First-principles data

Formula; Symmetry; System; Functional; Remark; Substitution energy E_sub [eV]
Al4In2N3P3; P1; Cd substitutional on In (CdIn) (site 1 of 2), 1 in 4; r2SCAN+SOC; doubtful: it includes the strain energy of another functional's geometry; 0.15
AgTa8; I4/mmm; In substitutional on Ag (InAg), 1 in 5; HSE06; -; -0.80
Co5LaP3; Cmcm; Cl substitutional on P (ClP) (6-fold site), 1 in 12; PBEsol; -; 2.94
monoclinic zirconium molybdate; C2/c; W substitutional on Mo (WMo), 1 in 8; PBEsol; doubtful: the cell isn't fully relaxed; -0.67
cubic FeBaO3; -; In substitutional on Fe (InFe), 1 in 8; PBEsol; -; -0.11
AlGa2As2Sb; P3m1; Te substitutional on As (TeAs) (site 1 of 4), 1 in 12; r2SCAN+SOC; doubtful; 0.83
Ruddlesden-Popper strontium orthotitanate; I4/mmm; Se substitutional on O (SeO) (next to 2 Ti), 1 in 20; HSE06; -; 6.06
Al3Cu; I4/mmm; Hg substitutional on Al (HgAl) (site 1 of 2), 1 in 24; PBEsol; -; 0.31
MoWSSe3; -; In substitutional on W (InW) in a sheet, 1 in 6; PET-OMat-S (machine-learned potential); -; 3.35
Hg2Cd2MgTe5; F222; Sb substitutional on Te (SbTe) (next to 4 Hg), 1 in 15; PET-OMat-S (machine-learned potential); -; 0.79
SnGa4Pd3Ba2; C222; K substitutional on Ba (KBa), 1 in 6; MACE-MPA-0 (machine-learned potential); -; 1.31
GaHg2CuSe4; I-42m; Sb substitutional on Hg (SbHg), 1 in 8; r2SCAN+SOC; doubtful: it includes the strain energy of another functional's geometry; 1.85